We ran r2SCAN on a free-standing 2.96 nm thick (110) film of Rh (Fm-3m) (22 atomic layers, 300 K, current along [1-10], by projection on atomic spheres) (remark: magnetic here, unlike the bulk, perhaps spuriously; functionals differ widely on its moments) and found that its share of the ballistic conductance (layer 7 from the top) is 4.7 %, its share of the ballistic conductance (layer 8 from the top) is 4.4 %, its share of the ballistic conductance (layer 9 from the top) is 4.5 %, its share of the ballistic conductance (layer 10 from the top) is 4.7 % and its share of the ballistic conductance (layer 11 from the top) is 4.5 %.